Crystal & Space group & System & Theory & Remark & V/N [Å³/atom] \\
\hline
AgAuCl₅FRb₂ & Fmm2, orthorhombic & - & DFT-HSE06 & - & 28.6 \\
Ti2Mo8AlNi & P-1 & - & r2SCAN+rVV10 & - & 15.1 \\
NbTaCo3Ir & R3m & - & HSE12 & doubtful: it relaxed to a cell whose proportions differ from the given one's by over 8% & 14.2 \\
Ni₂Sc₂Zn & Immm, orthorhombic & -0.75% biaxial strain in the (010) plane & DFT-r2SCAN & - & 15.6 \\